Simulation summary

Formula; Symmetry; System; Theory; Remark; Result
Ir; Fm-3m; Co on Ir's site at the 1/2⟨110⟩ 60° dislocation, Burgers vector 1/2⟨110⟩, line along ⟨110⟩, glide plane (111), one defect per 8.1 Å of line; DFT-PBEsol; -; distance r from the core center, most stable site 3.6 Å
β-Si3N4(0001) covered with NH2 (6.0 nm⁻²) and NH (6.0 nm⁻²); -; band of the antisymmetric Si-N stretch of NH bonded to two Si (one mode per cell) at the reacting site after the step N-H* + Hf(NMe2)4 → N-Hf(NMe2)3* + HNMe2, supercell cross-section 1.5 nm²; rev-vdW-DF2; "such values missed their lab check in r2SCAN+rVV10; the product may have lower forms"; vibrational frequency in the harmonic approximation 907 1/cm
amorphous GaZnO_x (Ga/Zn = 5/1); -; O atom (neighbours Ga at 1.81 Å (which has 4 O), Zn at 1.88 Å (3 O), Zn at 1.96 Å (4 O)), pristine structure from quench run 6, 1 eV line broadening, absolute energy scale set by the measured peak of ZnO; r²SCAN with half a core hole; "such values missed their lab check; a learned potential made the glass"; "O K-edge onset energy (σ = 0.25 Mb) 532.44 eV; O K-edge XAS intensity-weighted average energy (IWAE, 528–548 eV) 539.30 eV; position of the 1st of 4 absorption peaks at the O K edge 534.3 eV; energy of the 2nd of 4 maxima in the oxygen K-edge X-ray absorption spectrum 536.2 eV; O K-edge absorption peak energy (3rd of 4 peaks) 540.6 eV; O K-edge NEXAFS peak position (4th of 4) 545.8 eV"
clean Co(0001) surface; -; "band of the Mo-Cl stretch of Cl bonded to Co and Mo (mixed with the symmetric Co-O stretch of O bonded to two Co and Mo; 2 modes per cell) at the reacting site after the step MoO2Cl2 → MoOCl2* + O*, supercell cross-section 0.8 nm²"; DFT-PBEsol; "such values missed their lab check in r2SCAN+rVV10; the product may have lower forms"; intensity-weighted band center in the harmonic approximation 331 1/cm
non-crystalline In–Ga–Zn oxide with [In]:[Ga]:[Zn] = 10:1:1; -; "O atom (bonded to 2 In and 1 Zn; 3.46 Å from the defect) at an O vacancy holding two H (charge 0; as two H on metals; the missing O was bonded to 2 In and 1 Ga; nearest metals In at 1.8 Å, In at 2.1 Å, Ga at 2.9 Å, In at 3.2 Å and In at 3.5 Å)"; HSE06 on r²SCAN geometries; "such values missed their lab check; a learned potential made the glass"; ¹⁷O quadrupole coupling constant (C_Q) 4.46 MHz
aluminum nitride; -; Ru on the Al site (Ru_Al), charge -1, spin 1, about C3v symmetry, nucleus: Al with 4 N at 1.86 to 1.93 Å, 3.21 Å from the atom with the most spin, mean of 3 alike; hybrid DFT (HSE06); "the ground state is unsure; the isotropic part lacks core polarization"; "²⁷Al principal hyperfine constant Aii (smallest in magnitude) 4.18 MHz; intermediate-magnitude principal value of the ²⁷Al hyperfine tensor 4.37 MHz; largest-magnitude principal value of the ²⁷Al hyperfine tensor 5.86 MHz"
HZO; No. 7; Al–Al complex (Al_Zr–Al_Zr), polar orthorhombic phase, Hf and Zr in alternate (001) planes, charge -1, spin 1/2, about C1 symmetry, nucleus: Zr with 7 O at 2.04 to 2.32 Å, 3.55 Å from the atom with the most spin; hybrid DFT (HSE06); "this charge is never the stable one; the isotropic part is numerically unsure by about 3 MHz; the isotropic part lacks core polarization"; ⁹¹Zr isotropic hyperfine coupling constant 4.15 MHz
Si(100)-(2×1):H,OH with one of each on every dimer and all OH along the same edge of the row; -; "C atom (in C6H19AlN3; bonded to 3 H and N; C-N 1.48 Å; one of 2 alike) of reacted Al(NMe2)3 (turned into C6H19AlN3 (with H from the slab, on O)), θ = 0.85 nm⁻²"; r²SCAN ΔSCF on r²SCAN+rVV10 geometries; "its lab check passed, but had no case like this; the surface is metastable, as it has a lower form; other products may be lower"; binding energy Eb of the carbon 1s level with respect to the vacuum level of the surface without adsorbates (calibrated to one measured line) 291.16 eV
4H-SiC; P63mc; Mg on Si's site next to interstitial C, in its lowest form at each charge; hybrid DFT (HSE06); "it may have changed its form; not checked against measurements"; ε(0/-1) − E_VBM at -2% biaxial (001) strain 2.102 eV
amorphous GaZnO_x (Ga/Zn = 1/1); -; "O atom (bonded to 2 Ga and 1 Zn; 3.38 Å from the defect) at interstitial H (charge -1; as H on metal; nearest metals Zn at 1.7 Å, Zn at 1.7 Å, Zn at 2.8 Å, Zn at 3.1 Å and Ga at 3.2 Å)"; HSE06 on r²SCAN geometries; "such values missed their lab check; a learned potential made the glass; usually not the lowest form at this charge"; ¹⁷O quadrupole coupling constant (C_Q) 5.67 MHz
SiGe (space group F-43m) doped with V to 1.5×10²¹ cm⁻³ (6.25% substitution of Ge); -; atomically ordered alloy, neutral dopants on a regular lattice, r2SCAN cell of the dopant-free crystal, SOC off; TASK on r²SCAN geometries; not checked against measurements; "⟨E⟩ of the spin-majority V d level in the valence band w.r.t. the valence band top -0.79 eV; bottom of the majority-spin V d level in the valence band (above the valence band edge) -2.03 eV; top of the majority-spin V d level in the valence band above the valence band edge -0.20 eV; V d level filling (majority spin, valence band) 99 %; share on V of the majority-spin V d level in the valence band 53 %"
the gas-phase dissociative electron attachment e⁻ + Nb(vinyl)Cl4 → NbCl4⁻ + C2H3; -; -; CCSD(T)//ωB97X-D3(BJ); "not checked against measurements; some of this molecule's thresholds have a large triples correction"; minimum energy thermochemically required for the reaction at 0 K -0.51 eV
HfO2 in the tetragonal P42/nmc phase with 6.25% scandium and 6.25% vanadium substitution on the cation sublattice; -; zero external stress, random alloy modelled by one Hf28Sc2V2O64 SQS; r²SCAN+rVV10; "not checked against measurements; the tetragonal cell is distorted, and is tetragonal only on average; the cell is held, and may deform if free"; one third of the trace of the optical dielectric tensor 4.88
alpha-aluminum oxide; No. 167; vanadium on the Al site, defects of charge +2 at 1 × 10²⁰ cm⁻³, no scattering by free electrons or holes; HSE06 (partly with r²SCAN force constants) + T-matrix and Boltzmann transport; "the same calculation in r2SCAN missed its lab check on dopants that give free carriers; the defect's scattering is probably a little low"; "average phonon-defect scattering rate at 2 THz due to force-constant changes only 0.46 ns⁻¹; average phonon-defect scattering rate at 3 THz due to force-constant changes only 2.6 ns⁻¹; average phonon-defect scattering rate at 4 THz due to force-constant changes only 10 ns⁻¹; average phonon-defect scattering rate at 6 THz due to force-constant changes only 110 ns⁻¹; average phonon-defect scattering rate at 8 THz due to force-constant changes only 120 ns⁻¹; average phonon-defect scattering rate at 12 THz due to force-constant changes only 130 ns⁻¹"
reaction Ru(CH2CHCHCH2)(PhEt)* → Ru(CH2CHCHCH)(PhEt)* + H* on Ru(0001); -; PhEt: ethylbenzene; RPBE//rev-vdW-DF2; "this method puts whole depositions too far uphill; a bond is so stretched that an adsorbate may be little more than its pieces"; ΔE of reaction with adsorbates at infinite separation -0.80 eV
CoSi2(111) (bare, Si-Co-Si termination); -; "surface Co atom (bonded to 7 Si, and to W of the adsorbate; 0.7 Å below the adsorbate-free surface's top heavy atom) beside intact adsorbed WOCl4, θ = 0.91 nm⁻²"; r²SCAN ΔSCF on r²SCAN+rVV10 geometries; "its lab check passed, but had no case like this; partly dissociated, with a bond stretched by over 18%; its calibration, in a metal, may not carry over; at best metastable, as a reacted form is lower"; Co 2p3/2 binding energy (referenced to the Fermi level, calibrated to one measured line) 778.53 eV
gaseous GeF3(OH); -; name: trifluoro(hydroxy)germane; binary-encounter-Bethe (BEB) theory on G0W0 levels//ωB97X-D3(BJ); this method missed its lab check; maximum total ionisation cross section by electron impact 7.72 Å²
reaction HI* + O* → OH* + I* on Al-terminated D023-ZrAl3(110); -; -; r²SCAN+rVV10//rev-vdW-DF2; "the same calculation in rev-vdW-DF2 missed its lab check; no saddle was found on the path"; forward barrier on the proposed reaction coordinate, measured from the reactants adsorbed apart from each other 0.09 eV
Pca2₁ Hf0.5Zr0.5O2 with 6.25% Ce on the cation sites; -; (001) thin film, in-plane biaxial strain +3%, one Hf15Zr15Ce2O64 quasirandom supercell, homogeneous ferroelectric switching with the path passing through the tetragonal polymorph; HSE06 on r²SCAN+rVV10 geometries; the tetragonal structure is no minimum here, so the path may pass by others; calculated E_gap (at the transition state) 3.87 eV
hydroxylated monoclinic HfO2(-111) surface (2.3 terminal OH/nm², 2.3 bridging OH/nm²); -; "surface O atom (bonded to Hf, and to Zr of the adsorbate; 0.3 Å above the adsorbate-free surface's top heavy atom) beside the adsorbed product of the step O-H* + O-Zr(NMe2)3* → (O)2Zr(NMe2)2* + HNMe2 (earlier: Zr(NMe2)4 binds at O-H and loses NMe2 as HNMe2), θ = 0.76 nm⁻²"; r²SCAN on r²SCAN+rVV10 geometries; the product may have lower forms; "Bader charge on O in the ground state -1.22 e; final-state partial charge on O from Bader analysis, including the charge of the core hole -0.74 e"
amorphous In-Ga-Zn oxide (In:Ga:Zn = 4:1:1); -; "Zn atom (bonded to 4 O; 3.92 Å from the defect) at an O vacancy holding one H (charge +1; as H on metal; the missing O was bonded to 3 In; nearest metals In at 2.1 Å, In at 2.3 Å, In at 2.5 Å, In at 3.1 Å and In at 3.2 Å)"; LAK on r²SCAN geometries; "such values missed their lab check; a learned potential made the glass"; ⁶⁷Zn quadrupole coupling constant (C_Q) 21.7 MHz
SiHF* → SiF* + H* on Si-terminated HfSi(210) (b < c < a); -; -; r²SCAN+rVV10//rev-vdW-DF2; not checked against measurements; ΔE of reaction with adsorbates at infinite separation 0.42 eV
hexagonal boron nitride; -; Be–vacancy complex (Be_B–V_N), expt. lattice, defect charge -1, total spin 1/2, symmetry ≈ C2v; r²SCAN on HSE06 geometries; -; "total spin population on the B atoms 0.81 electrons; total spin population on the Be atoms 0.08 electrons; total spin population on the N atoms 0.11 electrons"
outward hopping of atomic C at the Mo(111) facet; -; initial state: most stable subsurface site down to 2.15 Å, final state: most stable surface site, 1.9 C atoms nm⁻²; rev-vdW-DF2; this method missed its lab check; "overall classical barrier height (ZPE excluded) 1.50 eV; ZPE-corrected barrier minus uncorrected barrier -0.03 eV; attempt frequency ν0 (T = 300 °C) 8.1e+12 s⁻¹"